- trigonal PbAg₂S₂ (No. 164): DFT-LDA bulk modulus K 79 GPa